DFT results

rhombohedral KRuO₃ (R3̄, No. 148), neutral vacant K site, 70-atom supercell by HISS (remark: doubtful: the cells may differ in a second way, such as a distortion that only some of them made, so their differences needn't come from the stated change) → DOS near E_F (about ±0.4 eV) 0.139 states/eV per atom
tetragonal MgPt₅As (P4/mmm, No. 123), Sb on the As site, 1-in-4 replacement by DFT-LDA → DOS near E_F (about ±0.4 eV) 0.458 states/eV per atom
cubic TiNbZn₄ (F4̄3m, No. 216), neutral Ti on the Nb site, 24-atom supercell by DFT-LDA → DOS near E_F (about ±0.4 eV) 1.015 states/eV per atom
Co2PdNi (P-6m2) by r²SCAN → DOS near E_F (about ±0.2 eV) 1.000 states/eV per atom, spin polarization around the Fermi energy -71.50 %, highest spin moment of any atom 2.080 μB
tetragonal FePd₂Zn (P4/mmm, No. 123) by HSE → DOS near E_F (about ±0.2 eV) 0.288 states/eV per atom, spin polarization around the Fermi energy -37.80 %, highest spin moment of any atom 3.486 μB
monoclinic AgCdInS₃ (Cm, No. 8) by PET-OMat-S (machine-learned potential) → lowest q = 0 optical phonon frequency ν_opt (minus sign if imaginary) 34.58 cm-1
tetragonal CaNiCuSi₂ (I4̄m2, No. 119), neutral vacant Cu site, 25-atom supercell by r²SCAN → DOS near E_F (about ±0.4 eV) 0.474 states/eV per atom
(100) tetragonal BaCuPS₄ surface (I4̄, No. 82), 16.9-Å-thick slab by SCAN+rVV10 → ionization potential (IP) 5.02 eV